DFT results

[DFT-r2SCAN] Tl2Cu2SnSe4 (Fmm2), (110) surface, 8.0 Å film: ionization energy = 5.3 eV
[DFT-PBEsol] Ti3MoRh2 (P4/mmm): formation energy = -0.6 eV/atom